First-principles data

According to MGGAC, neutral Sb_P in B4PAsSb2 [I-42m, #121] (cell size N_atoms = 40) has a calculated largest energy gap near the Fermi level of 1.121 eV and a calculated occupied-unoccupied gap of 1.121 eV.
At the HSE06 hybrid DFT level, a (110)-oriented surface of HgIn4Te3 [P2/c, #13] (thickness t = 11.1 Å) (remark: doubtful: it includes the strain energy of another functional's geometry) shows a surface formation energy of 0.2 J/m².
At the MACE-MPA-0 (machine-learned potential) level, RuIrO4 [I41md] shows a volume of 11 Å3/atom.
At the PET-OMAD-S (machine-learned potential) level, neutral S_Cu in GaCuZrS3 [Cmcm, #63] (36-site supercell, all Δμ = 0 relative to the elemental phases) shows a defect formation enthalpy ΔHf of 1.3 eV.
At the DFT (PBEsol) level, a (010)-oriented surface of Ni2Hf3Si4 [C2/m, #12] (thickness t = 7.8 Å) shows a vacuum work function of 4.5 eV.
At the v2-sregTM level, a (101)-oriented surface of ScY3Mg2 [P4/mmm, #123] (thickness t = 10.4 Å) shows a vacuum work function of 3.4 eV.
According to DFT (PBEsol), LiCsBr2 [Immm, #71] has a VRH shear modulus G of 6.90 GPa, an isotropic Young's modulus in the Voigt–Reuss–Hill (VRH) scheme of 18.10 GPa and an isotropic aggregate VP of 2.588 km/s.
At the BEEF-vdW level, a (10-10)-oriented surface of AgZr2Sc6 [P-62m, #189] (thickness t = 21.8 Å) shows a D(E) averaged from about 0.2 eV below to about 0.2 eV above EF of 1.417 states/eV per atom.
According to HSE06 hybrid DFT, Si_Sb in SrRbSb [P4/nmm, #129] (substituted fraction x = 1/8) has a unit cell dimension a of 5.685 Å, a c of 8.495 Å, an avg. dopant–NN distance (5 neighbors) of 3.267 Å and a ΔV/V (per-atom volumes) of -0.651 %.
According to HSE06 hybrid DFT, NiZn3O4 [Cmmm, #65] (remark: not the ground state) has an enthalpy of formation of -1.4 eV per atom.
According to HLE16, Mn_Ga in cubic GaN (substituted fraction x = 1/16) has a net μ_spin per cell of 4 μB and a maximum site-projected spin moment of 4.136 μB.
According to DFT (PBEsol), a film with its surfaces parallel to the (111) planes of Ti3Te (roughly 7 Å in thickness, outermost Ti sites occupied by Hf) has a D(E) averaged from about 0.2 eV below to about 0.2 eV above EF of 1.016 states/eV per atom.
At the PET-MAD-S 1.6 (machine-learned potential) level, Ta4CN3 [P-6m2, #187] shows an enthalpy of formation of -1.2 eV per atom.
According to r2SCAN meta-GGA, Zr_Ti in In2Cu4MnTi [P4/mmm, #123] (substituted fraction x = 1/4) has a substitutional energy of -0.3 eV.
According to HSE06+D3(BJ), neutral V_Br in HgBr2 [P-3m1, #164] (Br-rich limit, 27-atom supercell) (remark: doubtful: it includes the strain energy of another functional's geometry) has a defect formation enthalpy ΔHf of 3.0 eV.
According to vdW-DF-C09, the (10-10) surface of La6IrCo [R-3] (5.9 Å film) has a vacuum work function of 1.7 eV.
At the RS-DDH level, a neutral Te vacancy (site 3 of 5) in Mg3Cd3STe5 [P3m1] (48-atom cell) shows a calculated largest energy gap near the Fermi level of 1.805 eV and a calculated occupied-unoccupied gap of 1.805 eV.
According to r2SCAN meta-GGA, a (100)-oriented surface of Pd6Pt2V [Fmmm, #69] (thickness t = 5.8 Å) has an average nearest-neighbour interatomic distance of 2.597 Å, a distance between the top and bottom atomic planes of the slab of 4.008 Å and a minimum interatomic distance of 2.527 Å.
According to DFT (PBEsol), a (010)-oriented surface of Al4InPAs4 [Cm, #8] (thickness t = 6.1 Å) has a valence band maximum below the vacuum level of 5.4 eV.
At the MACE-MPA-0 (machine-learned potential) level, CoNiSi [Pnma] shows an enthalpy of formation of -0.5 eV per atom.
At the r2SCAN meta-GGA level, Te substituting for Se in La2AsSe [P4/mmm] (1 in 8) shows a unit cell dimension a of 4.368 Å, a c of 6.167 Å, an avg. dopant–NN distance (6 neighbors) of 3.169 Å and a ΔV/V (per-atom volumes) of 1.225 %.
At the r2SCAN meta-GGA level, Ni substituting for Rh (13-fold site) in MoRh3Al2 [P4/mmm] (1 in 12) shows a unit cell dimension a of 2.865 Å, a c of 9.897 Å, an avg. dopant–NN distance (13 neighbors) of 2.713 Å and a ΔV/V (per-atom volumes) of -0.624 %.
According to r2SCAN meta-GGA, Ga_Ni in NiC4N6 [P4_2/mnm, #136] (substituted fraction x = 1/4) has a unit cell dimension a of 6.685 Å, a c of 7.301 Å, an avg. dopant–NN distance (6 neighbors) of 2.032 Å and a ΔV/V (per-atom volumes) of 1.004 %.
According to PET-MAD-S 1.6 (machine-learned potential), PtSrSb [P-6m2, #187] has a volume of 27 Å3/atom.